DFT results

Nb2S5 in P21/m
functional: r2SCAN
heat of formation: -1.0 eV atom⁻¹

LiSrCuGeSe₄ in I-4, (101) facet
functional: r2SCAN+rVV10
surface formation energy: 0.6 J m⁻²